DFT results

TiGeC2 (space group P6_3mc), +1.6% biaxial strain in the (0001) plane, other dimensions held / DFT (LDA) / mean distance to the nearest neighbour 2.005 Å / shortest distance from C to its first shell of neighbours 1.998 Å / longest distance from C to its first shell of neighbours 2.050 Å
Zr2S3Se (space group P3m1), on the lattice of Mo2S3Se / PBE+D3(BJ) / mean distance to the nearest neighbour 2.509 Å / mean distance from the Zr site to its 6 nearest neighbours 2.529 Å